We ran PBEsol on CaSnTeO6 (P312) (+2% uniaxial strain along [1-100]) and found that its effective mass of electrons is 0.40 m_e. We ran r²SCAN on LiTaO3 (Fd-3m) and found that its effective mass of electrons is 0.70 m_e. When Rb2Hg3Pb2S8 (P-1) is calculated with PBEsol, the effective mass of electrons is 0.47 m_e. We ran LAK on CaBAsO5 (P3_121) (using the CaBPO5 cell parameters) and found that its effective mass of electrons is 0.56 m_e. When CdSbP (C2) is calculated with r²SCAN, the effective mass of electrons is 0.23 m_e. We ran r²SCAN on 2H delafossite CuAlO2 (under uniaxial strain of +0.8% in the [11-20] direction) and found that its effective mass of electrons is 0.72 m_e. When Sr2CaNAs (Imma) is calculated with TASK, the effective mass of electrons is 0.33 m_e. We ran r2SCAN+D3(BJ) on Cu2ZnCdGa2S6 (P1) (biaxially strained by +2.4% in the (001) plane) and found that its effective mass of electrons is 0.16 m_e. We ran r²SCAN on ZnTiO3 (Pnma) (remark: doubtful) and found that its effective mass of electrons is 0.99 m_e. When PbH3BrClF (Pnma) (at a pressure of 4 GPa) is calculated with r2SCAN+D3(BJ), the effective mass of electrons is 0.92 m_e. When BN (P-6m2) (+2% uniaxial strain along [1-100]) is calculated with rev-vdW-DF2 (remark: doubtful), the effective mass of electrons is 0.77 m_e. When Li2Si3O7 (Pbcm) (under uniaxial strain of +1.6% in the [100] direction) is calculated with r2SCAN+rVV10, the effective mass of electrons is 0.55 m_e. When SnCl3Br (Pmn21) (at 2 GPa) is calculated with HSE06+D3, the effective mass of electrons is 0.65 m_e. When KLuTe2 (R-3m) is calculated with r²SCAN, the effective mass of electrons is 0.46 m_e. When Pb2FeH6 (Fm-3m) is calculated with r²SCAN, the effective mass of electrons is 0.70 m_e. When BaIn2O4 (R-3m) (on the lattice of BaBi2O4) is calculated with r2SCAN+D4, the effective mass of electrons is 0.36 m_e. We ran r²SCAN on Sr2SnPtO6 (Fm-3m) (remark: doubtful: the gap is so narrow that the bands may be inverted) and found that its effective mass of electrons is 0.30 m_e. When Ge2H6O2Se (Cmcm) is calculated with HSE03, the effective mass of electrons is 0.87 m_e. When Ga5AlAs2Sb4 (C2) is calculated with PBEsol (remark: doubtful: the gap is so narrow that the bands may be inverted), the effective mass of electrons is 0.02 m_e. We ran LDA on In2GaAlP4 (R3m) and found that its effective mass of electrons is 0.11 m_e. When Au2ZnSiSe2Te2 (C2) is calculated with r²SCAN (remark: doubtful), the effective mass of electrons is 0.25 m_e. When H3CdSI3 (P1) is calculated with HLE16, the effective mass of electrons is 0.44 m_e. We ran HLE16 on Al2TeO6 (P-31m) (biaxially strained by +1.5% in the (11-20) plane) and found that its effective mass of electrons is 0.34 m_e. When C6H2Br2N2O (P2_12_12_1) (at a pressure of 2 GPa) is calculated with r2SCAN+D3(BJ), the effective mass of electrons is 3.36 m_e. When BaSbO3 (C2/m) is calculated with vdW-DF2 (remark: doubtful), the effective mass of electrons is 0.27 m_e. We ran rev-vdW-DF2 on W2Mo2S2Te5Se (Cm) (biaxially strained by +1.5% in the (001) plane) and found that its effective mass of electrons is 0.67 m_e. We ran r²SCAN on KInBr3 (R-3) and found that its effective mass of electrons is 0.48 m_e. We ran r²SCAN on Sr2BiSbO4BrCl (Pm) (at a pressure of 4 GPa) and found that its effective mass of electrons is 0.77 m_e. When AsS2 (C2/m) (+2% uniaxial strain along [010], other dimensions held) is calculated with r2SCAN+D3(BJ), the effective mass of electrons is 0.60 m_e. When BaMgTe2 (P4/mmm) is calculated with r²SCAN (remark: doubtful: the gap is so narrow that the bands may be inverted), the effective mass of electrons is 0.20 m_e. In experiments on SiC (phase not stated), the electron mass is 0.6 m_e (mean value). We ran r²SCAN on 24R-SiC (R3m) and found that its effective mass of electrons is 0.46 m_e. When La2OSeF2 (R-3m) is calculated with PBEsol, the effective mass of electrons is 1.40 m_e.